First-principles data

## ScInO3 (R3c, no. 161), -0.5% biaxial strain parallel to (10-10)
PBEsol results
volume: 12.1 Å³ per atom

## CaTi2SnO6 (Fm-3m), on the lattice of PbTi2SnO6
PBEsol results
mean distance to the nearest neighbour: 2.118 Å
mean distance from the Ca site to its 12 nearest neighbours: 2.766 Å

## perovskite-type Mn4C (Pm-3m), -1% biaxial strain in the (111) plane
SevenNet-l3i5 (machine-learned potential) results
volume: 10.6 Å³ per atom

## Ba3SnTa2O9 (P-3m1, no. 164)
PBEsol results
volume: 15.3 Å³ per atom